{"compound": "elementary step c-(CH(O)CHCHCHCHCH)* → C6H6* + O* over Rh(111)", "method": "RPBE//rev-vdW-DF2", "remark": "not checked against measurements", "reaction energy (each species adsorbed separately) [eV]": -0.92}
{"compound": "AlMe3 adsorbed on β-Si3N4(0001) with 6.0 Cl and 6.0 NH per nm²", "system": "coverage 0.67 per nm², intact", "method": "CCSD(T)-corrected RPA+rSE//r2SCAN+rVV10", "remark": "not checked against measurements; counts from the monomer, though the vapour can be largely dimers; at best metastable, as a reacted form is lower in r2SCAN+rVV10", "adsorption energy (negative if bound) [eV]": -0.36}
{"compound": "wz-AlN:Ca,Hf with 25% Ca and 25% Hf as percentages of all cation sites", "system": "stress-free, one quasi-random Al24Ca12Hf12N48 cell", "method": "HSE06 on r2SCAN+rVV10 geometries", "remark": "this method missed its lab check", "calculated band gap (counting any defect levels) [eV]": 2.70}
{"compound": "gas-phase reaction GeH2(AsH3) → GeH2 + AsH3", "method": "ωB97M-V//PBE0-D3(BJ)", "remark": "not checked against measurements", "bond dissociation enthalpy at 298 K [kJ/mol]": 61.5, "Gibbs energy of reaction at 298 K and 1 bar [kJ/mol]": 23, "Gibbs energy of reaction at 500 K and 1 bar [kJ/mol]": -3, "Gibbs energy of reaction at 700 K and 1 bar [kJ/mol]": -27}